Calculated properties

PBEsol ΔSCF on r2SCAN+rVV10 geometries run on hydroxylated m-HfO₂(001) at a bridging OH coverage of 7.6 nm⁻², Hf atom (in C6H17HfN2O; bonded to 2 N and O, and to 3 O of the surface) of the adsorbed product of the step O-Hf(NEtMe)3* + H2O → O-Hf(NEtMe)2(OH)* + HNEtMe (earlier: Hf(NEtMe)4 binds at O-H and loses NEtMe as HNEtMe), areal coverage of 0.95 per square nanometer (remark: not checked against measurements; the product may have lower forms; less sure for a transition metal in a compound) finished: Hf 4f7/2 binding energy minus that of Hf coordinated to 4 N in gas-phase TEMAHf = 0.59 eV